Crystal & Space group & Method & Remark & Result \\
\hline
SnPdAg$_{2}$F$_{8}$ & P$\bar{1}$ & SevenNet-0 (machine-learned potential) & doubtful: it relaxed to a cell whose proportions differ from the given one's by over 8% & ΔE$_{f}$ -1.64 eV/atom \\
Mo$_{2}$Ta & P4/mmm & HSE & - & density of states N(E) averaged over approximately E$_{F}$ ± 0.4 eV 0.425 states/eV per atom \\
Sn$_{2}$RbKO$_{3}$ & R$\bar{3}$m & HSE & - & calculated energy band gap 1.75 eV \\
ordered Cr$_{3}$Sn$_{0.25}$Si$_{0.75}$ & Fm$\bar{3}$ & DFT-LDA & doubtful: it includes the strain energy of another functional's geometry & ΔE$_{f}$ -0.22 eV/atom \\